First-principles data

[PET-OMat-S (machine-learned potential)] Sc3SiSe2 (Immm): bulk modulus = 79 GPa